Simulation summary

We ran r2SCAN on the complex formed by interstitial Cr and a Ga substitutional in c-Si (total spin moment of 4 μB in the +1 charge state and 5 μB in the 0 charge state) (remark: from an extrapolated curve; such barriers missed their lab check, and real ones can be far lower) and found that its Eb,n (classical, CC diagram, q = +1 before capture) is 1.86 eV and its ΔEb for hole capture, q = 0 (classical, from potential energy curves along the configuration coordinate) is 0.02 eV. We ran HSE06 on Pd on Zr's site in monoclinic ZrO2 (P21/c) (net spin 0 μB at charge -2 and 1 μB at charge -3) (remark: such barriers missed their lab check, and real ones can be far lower) and found that its Eb,n (classical, CC diagram, q = -2 before capture) is 0.01 eV and its Marcus barrier for electron capture in charge state -2 is 0.01 eV. We ran HSE06 on Ti on Hf's site next to interstitial N in monoclinic HfO2 (P21/c) (net spin 0 μB at charge +3 and 1 μB at charge +2, in a metastable form at charge +2) (remark: it has rearranged away from the named sites; the host also self-traps holes; such barriers missed their lab check, and real ones can be far lower) and found that its ΔEb for hole capture, q = +2 (classical, from potential energy curves along the configuration coordinate) is 1.25 eV and its ΔEb for h⁺ capture (Marcus), initial charge state +2 is 1.06 eV.